Nb2C (Pnnm, #58) was studied in LDA (remark: doubtful: it includes the strain energy of another functional's geometry), where its formation energy equals -0.5 eV/atom. When Nb2C (phase not stated) is measured, the formation enthalpy is -185.8 kJ/mol (298 K).
Within PBEsol, Li2ZrP2 (P-3m1, #164) is found to have a formation energy of -1.0 eV/atom.